Relaxed structures from a DFT study of randomly placed Ir atoms on Ru sites in Ru (P63/mmc); 25.0 per 100 lattice sites

They can include metastable forms, forms that only their symmetry keeps from distorting, and reference structures, such as a clean host or a free molecule. Many lattices were held, and may come from another functional. Learned potentials proposed many of the starting structures, and made any amorphous part.

A periodic cell (48 Ir and 144 Ru atoms), relaxed in PBEsol with the lattice free:
192
Lattice="5.3972 -9.3496 -8.5281 10.795 0.0008 8.5276 -5.3973 -9.3481 8.5263" pbc="T T T"
Ru 5.398 -10.911 -5.33
Ru 4.041 -8.566 -5.344
Ru 6.751 -8.56 -5.335
Ru 2.69 -12.465 -3.186
Ru 5.398 -12.468 -3.181
Ir 4.036 -10.138 -3.194
Ir 6.759 -10.134 -3.191
Ru 9.438 -10.131 -3.186
Ru 2.685 -7.799 -3.207
Ir 5.404 -7.779 -3.198
Ru 8.102 -7.784 -3.205
Ir 4.062 -5.463 -3.197
Ru 2.701 -15.575 -1.068
Ru 1.358 -13.238 -1.065
Ru 4.039 -13.243 -1.06
Ru 6.747 -13.228 -1.067
Ru 2.686 -10.912 -1.051
Ru 5.393 -10.911 -1.051
Ru 8.105 -10.912 -1.054
Ru 10.786 -10.912 -1.063
Ru 1.35 -8.58 -1.063
Ru 6.755 -8.568 -1.06
Ru 9.444 -8.569 -1.076
Ir 12.14 -8.564 -1.064
Ru 8.094 -6.237 -1.081
Ru 4.036 -8.574 -1.046
Ir 2.695 -6.245 -1.048
Ru 5.411 -6.227 -1.042
Ir 1.364 -3.906 -1.036
Ru 4.065 -3.883 -1.041
Ir 6.741 -14.789 1.043
Ru 5.391 -12.462 1.036
Ru 8.105 -12.459 1.046
Ru 4.04 -10.127 1.048
Ru 6.749 -10.134 1.039
Ru 0 -17.125 1.079
Ru 2.702 -17.122 1.079
Ru 1.356 -14.801 1.066
Ru 4.03 -14.799 1.057
Ru 0.022 -12.458 1.061
Ru 2.694 -12.471 1.056
Ru 10.786 -12.456 1.068
Ru 1.35 -10.124 1.063
Ru 9.453 -10.137 1.061
Ru 12.138 -10.131 1.096
Ru 14.832 -10.119 1.097
Ru 0.017 -7.795 1.076
Ru 2.701 -7.797 1.074
Ru 5.389 -7.79 1.053
Ir 8.103 -7.788 1.051
Ru 10.792 -7.799 1.074
Ru 13.497 -7.798 1.081
Ru 1.353 -5.462 1.091
Ru 9.438 -5.471 1.057
Ru 4.053 -5.449 1.073
Ru 6.746 -5.449 1.059
Ru 0.01 -3.114 1.1
Ru 2.715 -3.114 1.087
Ru 5.395 -3.123 1.059
Ir 1.357 -0.776 1.093
Ru 4.041 -17.91 3.209
Ru 0.012 -15.585 3.174
Ru 2.707 -15.578 3.195
Ru 5.379 -15.585 3.211
Ir 8.096 -15.588 3.206
Ir -1.33 -13.239 3.174
Ru 1.353 -13.239 3.177
Ru 4.038 -13.248 3.174
Ir 6.742 -13.238 3.195
Ru 9.462 -13.225 3.189
Ru 12.135 -13.238 3.215
Ru 0.011 -10.901 3.19
Ru 2.689 -10.904 3.172
Ir 5.381 -10.912 3.17
Ru 8.119 -10.912 3.178
Ru 10.792 -10.91 3.197
Ru 13.48 -10.905 3.196
Ir -1.346 -8.572 3.203
Ru 1.353 -8.575 3.18
Ru 4.038 -8.574 3.172
Ir 6.75 -8.559 3.182
Ru 9.463 -8.579 3.2
Ru 12.143 -8.572 3.199
Ru 10.789 -6.254 3.201
Ru 13.493 -6.257 3.191
Ru 0.011 -6.24 3.206
Ru 2.702 -6.23 3.174
Ru 5.395 -6.222 3.177
Ru 8.093 -6.232 3.195
Ir -1.35 -3.888 3.219
Ru 1.355 -3.891 3.196
Ru 4.047 -3.896 3.185
Ru 6.732 -3.911 3.183
Ir 9.432 -3.921 3.175
Ru 2.71 -1.563 3.2
Ir 5.388 -1.556 3.199
Ru 5.383 -17.136 5.323
Ru 8.103 -17.149 5.329
Ru 1.353 -14.805 5.321
Ru 4.045 -14.812 5.312
Ru 6.735 -14.814 5.33
Ir 9.455 -14.801 5.329
Ru 12.154 -14.798 5.336
Ir -2.676 -12.455 5.34
Ru 0.008 -12.455 5.335
Ir 2.688 -12.471 5.304
Ru 5.39 -12.465 5.317
Ru 8.105 -12.462 5.305
Ru 10.809 -12.456 5.319
Ru -1.341 -10.121 5.339
Ru 1.341 -10.124 5.314
Ru 4.041 -10.12 5.315
Ir 6.745 -10.13 5.313
Ru 9.465 -10.135 5.303
Ru 12.144 -10.13 5.325
Ru -2.699 -7.785 5.334
Ru -0.005 -7.799 5.339
Ir 2.7 -7.8 5.321
Ru 5.391 -7.783 5.316
Ru 8.102 -7.781 5.306
Ru 10.81 -7.793 5.311
Ru -1.356 -5.451 5.347
Ru 6.733 -5.459 5.317
Ru 9.448 -5.483 5.314
Ru 12.141 -5.486 5.321
Ir 1.343 -5.44 5.333
Ir 4.06 -5.442 5.327
Ru 2.704 -3.104 5.332
Ru 5.385 -3.121 5.338
Ir 8.073 -3.123 5.328
Ir 10.797 -3.114 5.327
Ru 6.729 -0.766 5.333
Ru 5.389 -15.596 7.446
Ir 6.743 -13.246 7.449
Ir 8.096 -6.23 7.448
Ru 9.446 -17.903 7.471
Ru 8.103 -15.602 7.463
Ru 10.799 -15.582 7.472
Ru 1.338 -13.252 7.466
Ir 4.045 -13.256 7.459
Ir 9.459 -13.247 7.468
Ru -2.675 -10.898 7.47
Ru -0.01 -10.906 7.459
Ir 2.694 -10.896 7.464
Ru 5.39 -10.9 7.468
Ir 8.103 -10.905 7.464
Ru 10.815 -10.898 7.461
Ir -4.046 -8.551 7.461
Ru -1.351 -8.571 7.452
Ru 1.34 -8.574 7.451
Ru 4.058 -8.573 7.456
Ir 6.733 -8.566 7.468
Ir 9.472 -8.574 7.457
Ru 10.804 -6.25 7.457
Ru -0.017 -6.231 7.452
Ru 2.705 -6.225 7.462
Ru 5.386 -6.233 7.462
Ru 4.053 -3.881 7.471
Ru 6.727 -3.895 7.469
Ir 9.44 -3.901 7.48
Ir 8.079 -1.548 7.479
Ir 10.797 -1.548 7.478
Ir 6.749 -14.825 9.589
Ru 9.458 -14.822 9.597
Ru 2.68 -12.473 9.583
Ru 5.389 -12.457 9.58
Ru 8.104 -12.45 9.597
Ru -1.348 -10.123 9.588
Ru 1.333 -10.128 9.577
Ru 4.057 -10.113 9.581
Ru 6.747 -10.117 9.603
Ru 9.455 -10.132 9.603
Ir -0.019 -7.793 9.588
Ir 2.711 -7.798 9.582
Ru 5.394 -7.789 9.604
Ru 8.089 -7.798 9.616
Ir 6.727 -5.452 9.612
Ir 9.458 -5.462 9.621
Ru 4.06 -5.44 9.584
Ru 8.078 -3.103 9.621
Ir 6.754 -13.252 11.711
Ir 2.689 -10.889 11.712
Ir 5.401 -10.878 11.711
Ru 8.101 -10.892 11.717
Ru 1.338 -8.569 11.742
Ru 4.059 -8.564 11.736
Ru 6.747 -8.561 11.729
Ru 5.405 -6.238 11.736
Ru 8.088 -6.237 11.755
Ru 4.049 -10.099 13.862
Ru 6.761 -10.105 13.852
Ru 5.4 -7.793 13.855

A periodic cell (48 Ir and 144 Ru atoms), relaxed in PBEsol with the lattice free:
192
Lattice="-8.0981 9.3532 -4.2679 -2.6967 4.672 12.789 10.7864 9.3436 0.0001" pbc="T T T"
Ru -6.747 8.571 -3.215
Ir -5.407 10.915 -3.196
Ir -2.697 10.907 -3.2
Ru -4.067 13.262 -3.207
Ir -1.349 13.25 -3.215
Ir -0.004 15.577 -3.205
Ru 2.695 15.577 -3.195
Ir 1.344 17.916 -3.185
Ru -4.061 5.439 -1.053
Ir -1.346 5.459 -1.054
Ru 1.362 5.46 -1.054
Ir -5.395 7.791 -1.06
Ru -2.696 7.81 -1.053
Ru 0.004 7.804 -1.054
Ru 2.695 7.786 -1.076
Ir -6.76 10.145 -1.059
Ru 1.342 10.127 -1.065
Ru 4.042 10.13 -1.085
Ru 6.725 10.136 -1.073
Ru 0.008 12.449 -1.053
Ru -5.41 12.488 -1.054
Ru 2.682 12.46 -1.052
Ru 5.398 12.452 -1.061
Ru 8.064 12.456 -1.056
Ir -1.36 14.811 -1.052
Ru 1.354 14.797 -1.063
Ru 0.002 17.138 -1.055
Ru 2.682 17.128 -1.062
Ru -4.037 10.128 -1.04
Ru -1.346 10.127 -1.044
Ir -2.713 12.46 -1.039
Ru 4.025 14.792 -1.047
Ru 1.346 8.571 1.048
Ir 4.043 8.557 1.043
Ru 2.677 10.917 1.045
Ru 5.392 10.912 1.037
Ru -1.347 17.908 1.048
Ru -0.002 1.559 1.079
Ru -1.35 3.881 1.075
Ru 1.356 3.909 1.077
Ir -2.702 6.244 1.062
Ru 0.023 6.232 1.057
Ru 2.694 6.22 1.062
Ru 5.376 6.228 1.055
Ir -6.754 8.573 1.085
Ru -4.044 8.583 1.073
Ru -1.348 8.587 1.059
Ru 6.733 8.569 1.06
Ru -8.098 10.914 1.079
Ru -5.393 10.917 1.08
Ru -2.696 10.907 1.081
Ru 0 10.901 1.063
Ru 8.087 10.911 1.058
Ru -4.063 13.247 1.075
Ru -1.352 13.239 1.087
Ru 1.352 13.236 1.064
Ru 4.036 13.233 1.051
Ru 6.731 13.225 1.052
Ru -6.748 13.252 1.066
Ru -2.709 15.573 1.064
Ir 0.002 15.58 1.083
Ru 2.688 15.574 1.057
Ru 5.375 15.568 1.057
Ru 1.341 17.915 1.07
Ru 0.007 3.115 3.203
Ir -4.056 5.446 3.202
Ir -1.343 5.436 3.206
Ru 1.364 5.447 3.198
Ru 4.029 5.453 3.2
Ru -5.395 7.797 3.198
Ru -2.707 7.811 3.184
Ir 0.008 7.792 3.184
Ru 2.688 7.767 3.188
Ru 5.385 7.776 3.19
Ru -6.748 10.134 3.2
Ru -4.048 10.131 3.185
Ru -1.353 10.14 3.183
Ru 1.344 10.134 3.186
Ir 4.025 10.131 3.173
Ir 6.752 10.13 3.172
Ru 9.439 10.129 3.196
Ru -8.092 12.466 3.178
Ru -5.406 12.464 3.178
Ru -2.694 12.464 3.183
Ru -0.002 12.467 3.187
Ru 2.677 12.461 3.183
Ru 5.391 12.46 3.173
Ru 8.094 12.46 3.181
Ru -4.054 14.803 3.172
Ru -1.351 14.79 3.207
Ru 1.345 14.798 3.21
Ir 4.032 14.801 3.189
Ir -2.701 17.123 3.197
Ru 0.006 17.134 3.204
Ru 2.678 17.138 3.211
Ru 1.364 19.465 3.196
Ru -1.345 3.896 5.339
Ru -2.701 6.225 5.347
Ru 0.007 6.214 5.343
Ru 2.692 6.224 5.328
Ir -4.059 8.57 5.323
Ir -1.341 8.572 5.321
Ru 1.348 8.567 5.322
Ir 4.027 8.552 5.325
Ru -8.084 10.905 5.305
Ru -5.404 10.912 5.304
Ru -2.7 10.924 5.309
Ru 0.004 10.917 5.296
Ru 2.678 10.914 5.32
Ir 5.386 10.905 5.337
Ir 8.111 10.908 5.331
Ru -6.751 13.237 5.306
Ir -4.047 13.234 5.309
Ru -1.347 13.247 5.311
Ru 1.339 13.241 5.317
Ru 6.743 13.249 5.345
Ir -9.44 13.255 5.31
Ir 4.035 13.251 5.339
Ir -5.408 15.583 5.312
Ru -2.684 15.57 5.338
Ru -0.005 15.574 5.322
Ru 2.691 15.585 5.339
Ru 5.389 15.577 5.35
Ir -4.059 17.924 5.336
Ru -1.349 17.906 5.336
Ru 1.349 17.905 5.317
Ru 4.035 17.913 5.32
Ir -0.003 20.251 5.33
Ru 1.344 5.447 7.44
Ru -1.348 5.453 7.446
Ru 2.676 7.782 7.449
Ir -6.746 10.126 7.433
Ru -4.049 10.14 7.439
Ru -8.109 12.464 7.444
Ru -5.393 12.465 7.44
Ir -6.759 14.795 7.446
Ru 2.697 17.126 7.447
Ru 1.337 19.478 7.445
Ru -5.414 7.778 7.452
Ru -2.697 7.776 7.451
Ru 0.014 7.773 7.453
Ir -1.363 10.138 7.454
Ir 1.359 10.127 7.461
Ru 4.026 10.138 7.472
Ir 6.742 10.122 7.475
Ru -2.696 12.473 7.452
Ir -0.001 12.482 7.459
Ru 2.693 12.471 7.472
Ru 5.381 12.468 7.476
Ru 8.092 12.471 7.451
Ru -4.03 14.795 7.451
Ru -1.354 14.795 7.459
Ru 1.35 14.798 7.462
Ru 4.036 14.802 7.473
Ru 6.736 14.801 7.458
Ru -2.695 17.129 7.461
Ir -0.011 17.129 7.451
Ru -5.408 17.157 7.456
Ru -1.347 19.466 7.457
Ru 0.002 21.807 7.459
Ru -2.696 6.225 9.561
Ru -0.008 6.224 9.576
Ir -4.057 8.554 9.572
Ir -1.332 8.567 9.59
Ru 1.342 8.565 9.604
Ir -8.109 10.906 9.588
Ir -5.397 10.915 9.586
Ru -2.69 10.922 9.593
Ru -0.002 10.911 9.617
Ru 2.695 10.916 9.603
Ru 5.381 10.9 9.593
Ru -6.754 13.238 9.587
Ir -4.031 13.246 9.594
Ru -1.348 13.249 9.606
Ru 1.346 13.238 9.6
Ru 6.735 13.244 9.562
Ru 4.038 13.253 9.584
Ru -2.688 15.571 9.591
Ru -0.011 15.578 9.603
Ru 2.701 15.574 9.587
Ru 5.373 15.575 9.577
Ru -1.353 17.9 9.607
Ir 1.338 17.904 9.604
Ru 4.041 17.897 9.594
Ru -1.355 5.446 11.718
Ir -2.69 7.781 11.744
Ru 0.004 7.798 11.727
Ru 1.339 10.127 11.723
Ru 4.033 10.129 11.711
Ru 2.689 12.46 11.709
Ir 5.386 12.459 11.698
Ir 6.741 14.799 11.707

A periodic cell (48 Ir and 144 Ru atoms), relaxed in PBEsol with the lattice free:
192
Lattice="1.3442 -2.3271 12.802 -12.1326 -7.0042 -0.0005 6.7471 -11.6857 -4.2792" pbc="T T T"
Ru -5.392 -17.133 -3.218
Ir -2.694 -17.131 -3.204
Ru -4.034 -14.799 -3.207
Ru -1.34 -14.793 -3.213
Ir 1.351 -14.793 -3.204
Ru 0.003 -12.46 -3.203
Ru 2.712 -12.453 -3.206
Ru 5.406 -12.462 -3.215
Ru 4.06 -10.136 -3.207
Ru -4.044 -17.913 -1.078
Ru -5.391 -15.581 -1.087
Ru -2.684 -15.581 -1.08
Ru 0.003 -15.581 -1.068
Ir -6.736 -13.238 -1.084
Ru -4.036 -13.241 -1.094
Ir -1.345 -13.235 -1.071
Ru 1.355 -13.229 -1.064
Ru 4.044 -13.233 -1.077
Ru -8.097 -10.892 -1.065
Ru -5.398 -10.897 -1.066
Ru -2.689 -10.905 -1.056
Ru 2.705 -10.911 -1.059
Ir 5.395 -10.91 -1.077
Ru -6.751 -8.571 -1.057
Ru 4.05 -8.577 -1.06
Ru 2.689 -6.232 -1.056
Ru 0.01 -10.908 -1.049
Ir -4.042 -8.569 -1.034
Ru -1.346 -8.563 -1.039
Ru 1.339 -8.569 -1.036
Ru -2.696 -6.232 -1.046
Ru 0 -6.234 -1.041
Ru 1.348 -3.885 -1.049
Ru -5.396 -17.132 1.048
Ru -2.683 -17.135 1.033
Ir -4.037 -14.803 1.037
Ru 2.7 -12.453 1.048
Ru 5.404 -12.459 1.049
Ru -6.744 -14.81 1.066
Ru -1.325 -14.794 1.05
Ru 1.345 -14.785 1.063
Ir -8.1 -12.452 1.07
Ru 0.012 -12.453 1.063
Ir -5.384 -12.442 1.06
Ru -2.681 -12.443 1.057
Ru -9.439 -10.112 1.063
Ru -6.742 -10.112 1.059
Ru -4.036 -10.116 1.078
Ru -1.341 -10.124 1.063
Ru 1.357 -10.126 1.056
Ru 4.05 -10.118 1.063
Ru -10.785 -7.786 1.063
Ru -8.085 -7.79 1.066
Ru -5.39 -7.784 1.073
Ru -2.692 -7.781 1.077
Ru -0.004 -7.782 1.061
Ru 2.703 -7.79 1.055
Ru -6.733 -5.455 1.081
Ru -4.042 -5.463 1.07
Ru -1.339 -5.464 1.069
Ru 1.35 -5.449 1.063
Ru -2.686 -3.101 1.072
Ru 0.014 -3.103 1.064
Ir -4.053 -17.914 3.173
Ru -1.342 -17.91 3.161
Ru -5.408 -15.586 3.189
Ir -2.676 -15.573 3.183
Ru 0.003 -15.568 3.162
Ru 2.695 -15.576 3.159
Ru -6.753 -13.234 3.202
Ir -4.051 -13.223 3.197
Ru -1.323 -13.234 3.175
Ru 1.343 -13.221 3.169
Ir 4.05 -13.233 3.17
Ru 6.745 -13.234 3.174
Ru -8.094 -10.899 3.196
Ru -5.396 -10.892 3.205
Ru -2.694 -10.882 3.176
Ru 0.004 -10.906 3.177
Ru 2.701 -10.899 3.18
Ru 5.39 -10.895 3.185
Ru -9.444 -8.559 3.187
Ir -6.74 -8.561 3.198
Ru -4.035 -8.56 3.199
Ru -1.361 -8.554 3.184
Ir 1.346 -8.563 3.186
Ru 4.043 -8.569 3.183
Ru -8.095 -6.224 3.207
Ru -5.393 -6.23 3.201
Ru -2.695 -6.242 3.196
Ru -0.008 -6.231 3.186
Ru 2.7 -6.228 3.196
Ir -4.048 -3.894 3.214
Ir -1.338 -3.893 3.196
Ru 1.341 -3.885 3.181
Ru 0.008 -1.558 3.195
Ru -4.041 -19.469 5.342
Ru -5.388 -17.136 5.314
Ir -2.696 -17.133 5.343
Ir 0.008 -17.126 5.328
Ir -6.749 -14.783 5.316
Ru -4.034 -14.791 5.321
Ru -1.333 -14.791 5.322
Ir 1.354 -14.785 5.305
Ir 4.049 -14.791 5.324
Ru 0.012 -12.451 5.305
Ru -8.08 -12.449 5.33
Ru -5.411 -12.44 5.33
Ir -2.686 -12.45 5.313
Ru 2.701 -12.445 5.304
Ru 5.404 -12.45 5.318
Ir -9.434 -10.114 5.32
Ru -6.731 -10.12 5.335
Ru -4.056 -10.108 5.324
Ir -1.339 -10.104 5.318
Ru 1.355 -10.117 5.313
Ru 4.045 -10.12 5.302
Ru -10.79 -7.777 5.308
Ru -8.086 -7.775 5.326
Ru -5.382 -7.786 5.324
Ru -2.698 -7.773 5.329
Ru -0.005 -7.774 5.332
Ru 2.696 -7.782 5.331
Ru -4.035 -5.453 5.33
Ru -1.351 -5.456 5.335
Ir 1.342 -5.453 5.331
Ru -6.745 -5.442 5.317
Ru -2.69 -3.111 5.337
Ru 0 -3.102 5.339
Ru -2.705 -10.878 7.445
Ru 0 -10.889 7.444
Ir 2.689 -10.889 7.431
Ir 5.405 -10.906 7.448
Ru -6.744 -8.572 7.449
Ru -4.045 -8.565 7.438
Ru -1.353 -8.553 7.449
Ru 1.339 -8.553 7.439
Ru 4.029 -8.556 7.448
Ir -5.395 -6.222 7.436
Ru -2.698 -6.228 7.443
Ru -1.348 -3.893 7.438
Ru -4.042 -17.911 7.473
Ru -1.351 -17.895 7.472
Ir -5.389 -15.573 7.463
Ru -2.688 -15.584 7.477
Ru -0.002 -15.576 7.478
Ru 2.699 -15.571 7.469
Ru -6.753 -13.219 7.46
Ir -4.06 -13.23 7.465
Ir -1.339 -13.24 7.464
Ir 1.349 -13.242 7.459
Ru 4.056 -13.241 7.465
Ru 6.746 -13.242 7.469
Ru -8.083 -10.892 7.462
Ru -5.409 -10.893 7.454
Ir -9.442 -8.56 7.47
Ru -0.008 -6.229 7.454
Ru 2.698 -6.224 7.453
Ru 1.345 -3.893 7.471
Ru -5.383 -17.126 9.606
Ru -6.739 -14.78 9.598
Ru -4.037 -14.792 9.603
Ru -1.341 -14.794 9.602
Ru -5.409 -12.451 9.609
Ir -2.696 -12.458 9.613
Ru 0.013 -12.456 9.626
Ir 2.702 -12.47 9.622
Ir -8.09 -12.439 9.601
Ru -9.432 -10.11 9.613
Ru -6.752 -10.121 9.592
Ir -4.052 -10.105 9.589
Ir -1.34 -10.1 9.589
Ir 1.335 -10.104 9.61
Ir 4.055 -10.118 9.619
Ru -8.096 -7.782 9.604
Ir -5.388 -7.785 9.598
Ru -2.691 -7.771 9.582
Ru -0.007 -7.777 9.586
Ir 2.688 -7.765 9.601
Ir -1.345 -5.456 9.579
Ru -4.043 -5.447 9.594
Ru 1.352 -5.448 9.589
Ir 0.009 -3.099 9.602
Ru -8.093 -10.898 11.749
Ru -9.456 -8.559 11.738
Ir -6.75 -8.566 11.739
Ir -2.707 -6.226 11.741
Ru 1.349 -3.88 11.748
Ru -4.044 -8.559 11.76
Ru -5.397 -6.219 11.752
Ir 0.01 -6.229 11.751
Ru -1.349 -3.87 11.764
